Computed values

- InGaAs2 (I-42m), Sn substituting for In (site 1 of 2), 1 in 8: r2SCAN+D3(BJ)-ATM (remark: doubtful: it includes the strain energy of another functional's geometry) substitution energy 1.18 eV
- Li-Ba-Bi compound Li₄Ba₃Bi₄ (C2/m), Sb_Bi (6-fold site), substituted fraction x = 1/12: MACE-MPA-0 (machine-learned potential) substitution energy -0.26 eV
- BaHg2 (Imma), Zn substituting for Hg, 1 in 16: HSE06 hybrid DFT substitution energy 0.55 eV
- tin germanide SnGe₃ (P1̄), In_Sn (next to 2 Ge and 2 Sn), substituted fraction x = 1/8: HSE06 hybrid DFT (remark: doubtful: it includes the strain energy of another functional's geometry) substitution energy 0.19 eV